Calculated properties

| Compound | Symmetry | System | Functional | Remark | Result |
|---|---|---|---|---|---|
| reaction HCl* → Cl* + H* on Ni/Si-terminated NiSi(111) precovered with 2.6 Si per nm² | - | lateral cell area: 1.16 nm² | rev-vdW-DF2 | - | d(Cl–H) at the transition state for the bond being cleaved 1.50 Å; rigid-slab imaginary frequency at the first-order saddle point, given as a positive number 309 cm^-1; q_ads(TS), net Bader charge -0.27 e; ZPE correction to the forward barrier -0.07 eV |
| Mo3Si | Pm-3n | off-center C on Mo's site | RPBE + defect scattering theory | not checked against measurements | specific residual resistivity (dilute limit) 16.3 μΩ cm per at.% |
| [TeO2(HO2)(OH)3]²⁻(aq) | - | octahedral, singlet, ligand bound by 1 O, protonated at O; ligand, in any protonation state: peroxide | B3LYP-D4/C-PCM with no outer waters | - | bond length r(O-H) at the H bearing the most positive charge 0.973 Å; zero-point vibrational energy (ZPVE) 160.2 kJ mol⁻¹; coordination number of the Te center 6 |
| NEt3 adsorbed on Co(0001), with a full layer of H in fcc hollows | - | molecular adsorption, coverage 1.19 nm⁻² | rev-vdW-DF2 | not checked against measurements | ΔE_ads (negative means binding) -0.53 eV |
| gas-phase reaction TiCl3 → TiCl2 + Cl | - | - | a collision-limit estimate on r2SCAN-D4//PBE0-D3(BJ) | not checked against measurements | log10 k∞ (s⁻¹), upper bound, 200 °C -33.4; log10 k∞ (s⁻¹), upper bound, 300 °C -24.6; log10 k∞ (s⁻¹), upper bound, 400 °C -18.5 |
| 180° DW on (10-10) in wurtzite-type Al0.667Mg0.167Si0.167N | - | zigzag IDB* wall, 1 random configuration, cell size 216 sites | r2SCAN+rVV10 | - | single-domain lattice constant a 3.114 Å; c-axis lattice parameter (single domain) 4.987 Å |
| TiF2(NH3)⁺ → TiF(NH3)⁺ + F (gas phase) | - | - | ωB97M-V//ωB97X-D3(BJ) | not checked against measurements | energy change on dissociation at 0 K 5.90 eV |
| molybdenum | Im-3m | [110] compression with full transverse and shear relaxation | r2SCAN meta-GGA | - | lateral strain normal to both the load axis and [001] at 11% axial compression 4.9 %; lateral strain normal to both the load axis and [001] at 12% axial compression 5.3 %; lateral strain normal to both the load axis and [001] at 13% axial compression 5.6 %; lateral strain normal to both the load axis and [001] at 14% axial compression 5.8 % |
| bare α-quartz SiO2(0001), closed by siloxane bridges | - | recoil ejection of O from the surface, O recoil perpendicular to and away from the surface, outermost site, 2 O–Si surface bonds, cell area 1.44 nm², 0 K | r2SCAN+rVV10 on r2SCAN geometries | not checked against measurements | energy cost of removing a neutral oxygen atom with all atomic positions fixed 9.10 eV |
| 4H-SiC (P63mc) at a substitutional Ga doping level of 7.6×10²⁰/cm³ (1.56% of Si lattice sites) | - | periodic neutral impurity centers of 3m symmetry, hexagonal site with a first shell of 4 C, pristine r2SCAN lattice vectors, non-SOC calculation | HSE06 on r2SCAN geometries | this method missed its lab check; another form is close in energy, and other methods may prefer it | computed bandgap shift of the undoped host with the same number of holes and a uniform compensating background -0.021 eV; hole optical effective mass (undoped host, same hole concentration, jellium background) 1.02 m0; unscreened ħω_p (undoped host, same hole concentration in jellium) 1.01 eV |
| InGaZnO4 (amorphous, low density, 5.53 g/cm³) | - | Zn atom (neighbours O at 1.98, 2.05, 2.08 and 2.09 Å; H at 1.75 Å; nearest metal Ga at 3.03 Å; 1.75 Å from the defect) at interstitial H (charge -1; as H on metal; nearest metals Zn at 1.8 Å, In at 1.9 Å, Ga at 2.6 Å, Zn at 2.7 Å and Ga at 3.4 Å) | HSE06 ΔSCF on r2SCAN geometries | not checked against measurements; a learned potential made the glass; usually not the lowest form at this charge; without the cell's charged background, about 0.2 eV higher per unit of positive charge | core-electron binding energy shift ΔCEBE of Zn 2p from the Zn mean in the defect-free film 0.12 eV |
| a-Al2O3/a-SiO2 stack | - | O atom (bonded to 1 Si at 1.64 Å and 1 Al at 1.68 Å with an angle of 129°; 3.5 Å from the defect's centre; 0.7 Å into the amorphous SiO2 from the interface) at interstitial H (charge +1; 1.5 Å into the amorphous SiO2 from the interface) in a stack | PBEsol ΔSCF on HSE06 geometries | atoms' shifts narrowly missed their lab check; one small model of the interface; includes a wider rearrangement of the stack; not converged with the cell's size | XPS binding-energy shift of O 1s from the same atom's defect-free value 0.06 eV; initial-state O 1s binding energy shift relative to the same atom in the defect-free structure 0.09 eV |
| sapphire (alumina) | - | missing O atom (v_O), total magnetic moment 0 μB for q = 0 and 1 μB for q = -1 | DD-r2SCAN | one charge is never the lowest (negative U) | total mass-weighted distortion ΔQ (0/-1) 3.25 amu^½ Å; maximum atomic displacement between charge states 0 and -1 0.49 Å |
| TiN(111), with a full layer of O in the places of the next N, and H on one O in three, carrying the product of Mo(CO)6 → Mo(CO)5* + CO | - | reaction Mo(CO)5* + H2 → MoH(CO)5* + H* (with that H on an atom that held the fragment), 10 Pa gas pressure, 0.93 nm² cell | transition-state theory on rev-vdW-DF2//r2SCAN+rVV10 | not checked against measurements; other bonds change too; the precursor's own reaction is doubtful; the product can fall back, so it assumes a further step that takes 1 s; the saddle may be that of another motion; with estimated vibrations | log10 of the net rate per site in s⁻¹ at 150 °C, for this reaction in the absence of competing ones -14.0; log10 of the net rate per site in s⁻¹ at 250 °C, for this reaction in the absence of competing ones -12.9; log10 of the net rate per site in s⁻¹ at 350 °C, for this reaction in the absence of competing ones -12.1; log10 of the net rate per site in s⁻¹ at 450 °C, for this reaction in the absence of competing ones -11.6 |
| the gas-phase oxidative addition Ru(CH2CHCHCH2)(CO)2 + Si2H6 → Ru(CH2CHCHCH2)(SiH3)2(CO)2 | - | - | ωB97M-V//ωB97X-D3(BJ) | this method missed its lab check on transition metals' reaction enthalpies; the bond is only partly broken in the product | ΔrH(298 K) -148.7 kJ mol⁻¹; free enthalpy of reaction ΔrG at 100 °C and 1 bar -76.9 kJ mol⁻¹; free enthalpy of reaction ΔrG at 200 °C and 1 bar -57.5 kJ mol⁻¹; free enthalpy of reaction ΔrG at 300 °C and 1 bar -38.2 kJ mol⁻¹; free enthalpy of reaction ΔrG at 400 °C and 1 bar -19.1 kJ mol⁻¹ |
| aluminum | Fm-3m | tensile loading in the [221] direction, uniaxial stress state | r2SCAN meta-GGA | - | minimum Al–Al distance at maximum stress among atoms that are neighbors in the unstrained crystal 2.76 Å; d_max(Al–Al) at peak stress over the neighbour pairs of the undeformed lattice 3.18 Å |